DFT results

*MoCl₂ → *MoCl + *Cl on Mo(110) predosed with carbon to 5.3 atoms nm⁻², supercell area of 1.12 nm² by rev-vdW-DF2 (remark: this method puts whole depositions too far uphill; the surface itself rearranges; the layer rearranges into a higher form than its reference, and a lower one may exist; the layer has a lower arrangement that the search missed) → reaction energy with each species adsorbed separately -0.89 eV
amorphous In2O3, H atom (neighbours In at 1.98 Å (which has 5 O), In at 2.18 Å (5 O); nearest O at 2.75 and 2.85 Å) at an O vacancy holding one H (charge +1; as H on metal; the missing O was bonded to 3 In; nearest metals In at 2.0 Å, In at 2.2 Å, In at 2.5 Å, In at 3.2 Å and In at 3.7 Å) by r²SCAN (remark: such values missed their lab check, which had only other elements; a learned potential made the glass) → C_Q (e²qQ/h) of ²H 0.026 MHz, electric-field-gradient (EFG) asymmetry η 0.85
amorphous Si₃N₄ surface with 4.3 NH₂ nm⁻² and 4.3 NH nm⁻², reaction N-H* + Ru(EtCp)2 → N-Ru(EtCp)* + EtCpH (Ru(EtCp)2 = bis(ethylcyclopentadienyl)ruthenium) at a full inhibitor layer of pivalic acid (bound by tBuCOOH + NH2* → C5H9O2* + NH3; 3.4 per nm²), less one molecule per cell,, at a gas pressure of 10 Pa, in a 1.16 nm² simulation cell by transition-state theory on ωB97M-V//r2SCAN+rVV10 (remark: not checked against measurements; a higher saddle may lie on the way; its edge-sharing tetrahedra may be unusually reactive; one patch of a glass that a learned potential made; the slab has a lower form; with estimated vibrations) → log10 of the site-normalized net reaction rate in s⁻¹ at 150 °C, with competing channels neglected -41.4, log10 of the site-normalized net reaction rate in s⁻¹ at 250 °C, with competing channels neglected -33.7, log10 of the site-normalized net reaction rate in s⁻¹ at 350 °C, with competing channels neglected -28.5
amorphous SiO2 with 4.1 OH per nm², S atom (in a molecule with no bond to the surface; bonded to H and C; accepting 2 H bonds from O) of intact adsorbed BuSH, coverage 0.69 per nm² by PBEsol ΔSCF on r2SCAN+rVV10 geometries (remark: not checked against measurements; one small patch, and a learned potential made the glass; the surface is metastable, as it has a lower form) → core-level S 2p3/2 binding-energy shift (relative to S bonded to H and C in gaseous BuSH) 0.50 eV
V_O with 2 added F near the a-Al₂O₃/a-InGaZn₄O₇ interface, 0.7 Å from interface 1 on the amorphous Al₂O₃ side by HSE06 (remark: one site in one model; includes a wider rearrangement of the stack; a lower structure may be missing; not checked against measurements) → −ΔE for the capture of 2 free F atoms, EF at the VBM of a-InGaZn₄O₇ 3.99 eV, total detachment energy of 2 F to free atoms, Fermi level at midgap of amorphous InGaZn₄O₇ 6.46 eV, total detachment energy of 2 F to free atoms, Fermi level at the conduction band edge of amorphous InGaZn₄O₇ 8.93 eV
inward diffusion of H at the Ru/Si-terminated CsCl-type RuSi(110) surface, H areal density 1.4 nm⁻², initial state: most stable subsurface site ≤ 2.15 Å deep, final state: most stable site 2.15–4.3 Å deep, no tunneling by RPBE + harmonic transition-state theory on rescaled rev-vdW-DF2 geometries and vibrations (remark: not checked against measurements) → log10 k (k in s⁻¹) at 200 °C 5.2, log10 k (k in s⁻¹) at 300 °C 6.5, log10 k (k in s⁻¹) at 400 °C 7.5
reaction Ti(CH3CH(CH2)CH3)CpCl2* + H* → TiCpCl2* + CH3CH(CH3)CH3* on Al-terminated γ-TiAl(110) by harmonic transition-state theory on r2SCAN+rVV10//rev-vdW-DF2 (remark: the same calculation in rev-vdW-DF2 missed its lab check on barriers; the barrier may be far too high, as the path may not begin at the reactant's lowest pose; the slab's lower magnetic state isn't used) → log₁₀(k1/s⁻¹), forward step, per site with θ = 1 for each adsorbed reactant, T = 200 °C -2.7, log₁₀(k1/s⁻¹), forward step, per site with θ = 1 for each adsorbed reactant, T = 300 °C 0.1, log₁₀(k1/s⁻¹), forward step, per site with θ = 1 for each adsorbed reactant, T = 400 °C 2.1
Al3Sc [Pm-3m], slip by 1/2[1-10] on (111), between atomic planes 2.38 Å apart, under 2% compressive biaxial strain in the plane by PBEsol on r2SCAN geometries (remark: not checked against measurements) → unstable stacking energy, atoms relaxed laterally as well as along the fault normal 697 mJ/m²
a-InGaZnO (In:Ga:Zn = 4:2:3), O atom (bonded to 2 In and 1 Zn; 3.43 Å from the defect) at interstitial H (charge -1; as a hydroxyl; nearest metals In at 2.6 Å, In at 2.8 Å, Zn at 2.8 Å, In at 2.9 Å and Zn at 3.0 Å) by r²SCAN (remark: not checked against measurements; a learned potential made the glass; it may ionize in a larger cell; metals trap two of the electrons, and in HSE06 such forms are almost never as stable as charge +1; without the cell's charged background, about 0.2 eV higher per unit of positive charge; with the core hole its sign may differ) → O 1s binding energy shift without final-state effects, relative to the O average in the defect-free film -0.63 eV, initial-state contribution to the O 1s binding energy shift, referenced to the same atom with no defect present -0.08 eV
InGaZnO₄ with an amorphous structure, O atom (bonded to 2 In, 1 Ga and 1 Zn; 2.58 Å from the defect) at an O vacancy (charge 0; the missing O was bonded to 1 In, 2 Ga and 1 Zn; nearest metals In at 1.6 Å, Zn at 2.0 Å, Ga at 2.3 Å, Ga at 2.5 Å and Ga at 2.8 Å) by HSE06 on r2SCAN geometries (remark: such values missed their lab check; a learned potential made the glass) → oxygen-17 quadrupolar coupling C_Q 4.74 MHz
rhombohedral yttrium oxyfluoride [R3̄m, no. 166], W_Y center by HSE06 → nearest-neighbor W-O distance (charge state -1) 1.93 Å, off-center displacement of W (charge state -1) 0.98 Å, nearest-neighbor W-O distance (charge state -2) 2.04 Å, off-center displacement of W (charge state -2) 1.02 Å
[TaBr(OH)₄(H₂O)] in aqueous solution, S = 0 state in a distorted octahedral environment by ωB97M-V/SMD//B3LYP-D4 with no outer waters → orbital energy of the HOMO -9.554 eV, orbital energy of the possibly diffuse LUMO 0.579 eV, gas-to-solution transfer energy (continuum solvent model) -116.9 kJ/mol, electric dipole moment (μ) 8.27 D
Zr–Pt pair (neutral atoms, isolated), pair energy minus the sum of the isolated-atom energies, lowest state found by scalar-relativistic LDA (remark: not checked against measurements; lacks spin-orbit coupling, which matters here) → pair interaction energy at an interatomic distance of 1.1 Å 141.7 eV, pair interaction energy at an interatomic distance of 1.2 Å 85.58 eV, pair interaction energy at an interatomic distance of 1.3 Å 50.71 eV, pair interaction energy at an interatomic distance of 1.4 Å 28.77 eV, pair interaction energy at an interatomic distance of 1.5 Å 14.74 eV, pair interaction energy at an interatomic distance of 1.6 Å 5.850 eV
a-InGaZnO (In:Ga:Zn = 5:1:6), O atom (bonded to 1 In and 3 Zn; 3.09 Å from the defect) at interstitial H (charge -1; as H on metal; nearest metals In at 1.9 Å, Zn at 1.9 Å, Zn at 2.4 Å, In at 2.5 Å and Ga at 3.2 Å) by LAK on r2SCAN geometries (remark: such values missed their lab check; a learned potential made the glass; usually not the lowest form at this charge; the sign means little, as η is near 1) → oxygen-17 quadrupolar coupling C_Q 1.92 MHz
the second transition state in the aqueous cleavage of the Si-O bond of Si(CH2Cl)(OH)2-OSiH3 (a cluster model of a low-k film or a silane's monolayer) by HF2⁻, 3 further explicit waters, etchant at 1 mol/L, associative path; at this point: Si-O breaks and H transfer by ωB97M-V/SMD//B3LYP-D4 → Si–O(leaving group) Wiberg bond index 0.23, IAO charge on the central Si atom 1.83 e, IAO charge on the leaving O -0.89 e
alpha-aluminum oxide [R3̄c, no. 167], V_O center, net spin moment: 1 μB for charge -1, 0 μB for charge -2 by HSE06 (remark: one charge is never the lowest (negative U); such energies were too low in their lab check) → vertical electron photoionization energy of the defect in charge state -2 1.76 eV, Eem^vert (h⁺ capture, initial q = -2) 6.35 eV
gaseous Mg(acac)2(OMe2), acac: acetylacetonato by PBE0-D3(BJ) → permanent electric dipole moment 2.71 D, HOMO energy, E_HOMO -6.18 eV, calculated HOMO/LUMO gap, ΔEH-L 5.44 eV, ZPVE 808.8 kJ/mol, molar entropy under standard conditions of pressure, 298 K 668 J/(mol K), harmonic frequency of the mode with the highest IR intensity 1664 1/cm
gaseous Ti(NMe2)(OH)2⁻, singlet, anion of: (dimethylamido)dihydroxotitanium by ωB97M-V//ωB97X-D3(BJ) (remark: a ground state's spin is unsure) → S–T gap E_triplet − E_singlet (without ZPVE) 0.14 eV
bare W(110), C atom (in CH3; bonded to 3 H, and to 3 W of the surface) of reacted SiMe2(NMe2)2 (split into C5H15N2Si (on W) and CH3 (on W)), coverage 0.88 per nm² by PBEsol ΔSCF on r2SCAN+rVV10 geometries (remark: its lab check passed, but had no case like this; other products may be lower) → C 1s binding energy (referenced to the Fermi level, calibrated to one measured line) 284.59 eV
the gas-phase reaction VCl3(OH) → VCl3 + OH by ωB97M(2)//PBE0-D3(BJ) (remark: not checked against measurements) → DH_298 (bond dissociation enthalpy) 370.0 kJ/mol
amorphous In-Ga-Zn oxide (In:Ga:Zn = 3:1:2), O atom (bonded to 3 In and 1 Zn; 2.95 Å from the defect) at an O vacancy (charge +2; the missing O was bonded to 2 In and 2 Zn; nearest metals Zn at 1.9 Å, In at 2.2 Å, In at 2.3 Å, Zn at 2.5 Å and In at 3.6 Å) by r²SCAN (remark: not checked against measurements; a learned potential made the glass; without the cell's charged background, about 0.2 eV higher per unit of positive charge; with the core hole its sign may differ) → O 1s binding energy shift without final-state effects, relative to the O average in the defect-free film 0.15 eV, initial-state contribution to the O 1s binding energy shift, referenced to the same atom with no defect present 0.34 eV
SiMe3(OH) adsorbed on Si(100)-(2×1), with one OH and one H on each dimer, and every OH on the same side of the row, coverage 0.85 × 10¹⁴ cm⁻², molecular state by RPBE-D3//r2SCAN+rVV10 (remark: not checked against measurements) → binding energy to the surface (negative if bound) -0.75 eV
first transition state in the aqueous cleavage of the Al-O bond of Al(OH)2(H2O)-OSi(OH)3 (a cluster model of a silicate of Al) by HBr, 3 further explicit waters, etchant at 1 mol/L, its parts already together, a path on which the metal first binds the new group; at this point: Al-Br forms and 3 H transfers by B3LYP-D4/C-PCM → length of the Al–O bond to the leaving group 1.891 Å, magnitude of the imaginary wavenumber 613 1/cm, length of the forming Al–Br bond 2.727 Å, angle between the forming bond and the leaving-group bond 172 °
CH₃C/TiN(100), N/Ti-terminated surface, supercell area of 1.07 nm² by r2SCAN+rVV10//rev-vdW-DF2 (remark: not checked against measurements) → mean energy of formation per adsorbate from CH₄(g) and H₂(g) at 7.5 per nm² 3.26 eV, mean energy of formation per adsorbate from CH₄(g) and H₂(g) at 8.4 per nm² 3.36 eV, mean energy of formation per adsorbate from CH₄(g) and H₂(g) at 9.3 per nm² 3.50 eV, mean energy of formation per adsorbate from CH₄(g) and H₂(g) at 11.2 per nm² 3.71 eV